DFT results

An O atom (bonded to 1 In and 2 Ga; 3.45 Å from the defect) at an O vacancy holding one H (charge +1; as H on metal; the missing O was bonded to 2 In, 1 Ga and 1 Zn; nearest metals Ga at 1.8 Å, In at 2.2 Å, In at 2.6 Å, Zn at 3.6 Å and Zn at 3.7 Å) in InGaZnO₄ in a low-density amorphous state at 5.53 g/cm³ was studied in r2SCAN meta-GGA (remark: not checked against measurements; a learned potential made the glass; includes a lasting rearrangement of the glass; without the cell's charged background, about 0.2 eV higher per unit of positive charge; with the core hole its sign may differ), where its O 1s binding energy shift in the initial-state approximation, relative to the O mean in the pristine film equals 0.10 eV and its initial-state O 1s core-level binding energy shift relative to the same atom in the defect-free structure equals -0.27 eV.